Calculated properties

When a Ga dangling bond with three N back-bonds and added NH2 near the Si3N4 interface on the polar faces of Al0.25Ga0.75N (0.6 Å into the Al0.25Ga0.75N from interface 1, the metal face, (0001), of Al0.25Ga0.75N against Si3N4) is calculated with r2SCAN meta-GGA (remark: one site in one model; the passivant also bonds to other atoms; its depth differs with its charge; this method missed its lab check), the N-H bond length (charge state 0) is 1.019 Å, the harmonic N-H stretch wavenumber (charge state 0) is 3407 cm-1, the anharmonic N-H stretch wavenumber (charge state 0) is 3234 cm-1, the harmonic N-D stretch wavenumber (charge state 0) is 2489 cm-1 and the anharmonic N-D stretch wavenumber (charge state 0) is 2397 cm-1.